r2SCAN run on LiSbAs₂ (space group I4̄2d) finished: computed smallest direct gap = 0.993 eV